ZrH2F2 + AlH3 → ZrH3F + AlH2F (gas-phase ligand exchange) was studied in r²SCAN-D4//ωB97X-D3(BJ) (remark: not checked against measurements), where its enthalpy of reaction at 298 K equals 57.9 kJ mol⁻¹.
Within PW6B95-D3(BJ)//ωB97X-D3(BJ), the formation of Ta(CH3)3Cl and SiCl4 from Ta(CH3)3Cl2 and SiCl3 via gas-phase abstraction (remark: the same calculation in ωB97M-V missed its lab check on transition metals' reaction enthalpies; strong spin-orbit coupling is left out) is found to have an enthalpy of reaction at 298 K of -25.1 kJ mol⁻¹.
WOF4 + In(CH3)3 → WO(CH3)F3 + In(CH3)2F (gas-phase ligand exchange) was studied in PW6B95-D3(BJ)//ωB97X-D3(BJ) (remark: not checked against measurements), where its enthalpy of reaction at 298 K equals 12.9 kJ mol⁻¹.
Within ωB97M-V//ωB97X-D3(BJ), the gas-phase oxidative addition NiCl2 + HBr → NiHBrCl2 (remark: this method missed its lab check on transition metals' reaction enthalpies; spin-contaminated; a species has a lower, rearranged form) is found to have an enthalpy of reaction at 298 K of 181.3 kJ mol⁻¹, a ΔrG(100 °C, 1 bar) of 226.6 kJ mol⁻¹, a ΔrG(200 °C, 1 bar) of 238.7 kJ mol⁻¹, a ΔrG(300 °C, 1 bar) of 250.8 kJ mol⁻¹ and a ΔrG(400 °C, 1 bar) of 262.7 kJ mol⁻¹.
InHCl2 + BH3 → InH2Cl + BH2Cl (gas-phase ligand exchange) was studied in PW6B95-D3(BJ)//ωB97X-D3(BJ) (remark: not checked against measurements), where its enthalpy of reaction at 298 K equals 6.7 kJ mol⁻¹.
IrHF5 + SiH4 → IrH2F4 + SiH3F (gas-phase ligand exchange) was studied in PBE0-D3(BJ)//ωB97X-D3(BJ) (remark: not checked against measurements; a species has a lower, rearranged form; strong spin-orbit coupling is left out), where its enthalpy of reaction at 298 K equals -247.2 kJ mol⁻¹.
Si(CH3)4 + GeH4 → SiH(CH3)3 + GeH3CH3 (gas-phase ligand exchange) was studied in r²SCAN-D4//ωB97X-D3(BJ) (remark: not checked against measurements), where its enthalpy of reaction at 298 K equals 20.2 kJ mol⁻¹.
the gas-phase oxygen atom transfer reaction Pt(PF3)3 + N2O → PtO(PF3)3 + N2 was studied in PW6B95-D3(BJ)//ωB97X-D3(BJ) (remark: the same calculation in ωB97M-V missed its lab check on transition metals' reaction enthalpies; a species has a lower, rearranged form; strong spin-orbit coupling is left out; a species is a high-lying triplet, not what would really form), where its enthalpy of reaction at 298 K equals 89.3 kJ mol⁻¹.
Within PBE0-D3(BJ)//ωB97X-D3(BJ), SiHI2CH3 + Al(CH3)3 → SiI2(CH3)2 + AlH(CH3)2 (gas-phase ligand exchange) (remark: not checked against measurements) is found to have an enthalpy of reaction at 298 K of -12.7 kJ mol⁻¹.
the gas-phase ligand exchange SiH3N(CH3)2 + In(CH3)3 → SiH2(CH3)(N(CH3)2) + InH(CH3)2 was studied in r²SCAN-D4//ωB97X-D3(BJ) (remark: not checked against measurements), where its enthalpy of reaction at 298 K equals -29.0 kJ mol⁻¹.
the gas-phase insertion pathway from BBr3 + SiF2 to BBr2SiBrF2 was studied in PBE0-D3(BJ)//ωB97X-D3(BJ), where its enthalpy of reaction at 298 K equals -160.9 kJ mol⁻¹.
Within r²SCAN-D4//ωB97X-D3(BJ), the gas-phase insertion ScCp2Cl + SiH2 → Sc(SiH2Cl)Cp2 (remark: the same calculation in ωB97M-V missed its lab check on transition metals' reaction enthalpies; the bond is only partly broken in the product) is found to have an enthalpy of reaction at 298 K of -185.4 kJ mol⁻¹.
the gas-phase reaction MoCp2 + Si(NH2)(OSiH3)3 → MoH(NHSi(OSiH3)3)Cp2 (second reactant: a molecular model of an amino group on oxide; surface modeled: silicon oxynitride) was studied in r²SCAN-D4//ωB97X-D3(BJ) (remark: not checked against measurements), where its enthalpy of reaction at 298 K equals -101.0 kJ mol⁻¹.
Within PBE0-D3(BJ)//ωB97X-D3(BJ), VCl4 + N2H4 → V(NH2NH)Cl3 + HCl (gas-phase protonolysis) (remark: the same calculation in ωB97M-V missed its lab check on transition metals' reaction enthalpies) is found to have an enthalpy of reaction at 298 K of -26.8 kJ mol⁻¹.
Within PW6B95-D3(BJ)//ωB97X-D3(BJ), WCl5 + H2O2 → W(OOH)Cl4 + HCl (gas-phase protonolysis) (remark: the same calculation in ωB97M-V missed its lab check on transition metals' reaction enthalpies; strong spin-orbit coupling is left out) is found to have an enthalpy of reaction at 298 K of -20.7 kJ mol⁻¹.
the oxidative addition RuCl2(CO)2(g) + CH4(g) → RuH(CH3)Cl2(CO)2(g) was studied in r²SCAN-D4//ωB97X-D3(BJ) (remark: the same calculation in ωB97M-V missed its lab check on transition metals' reaction enthalpies; a species has a lower, rearranged form), where its enthalpy of reaction at 298 K equals 74.4 kJ mol⁻¹.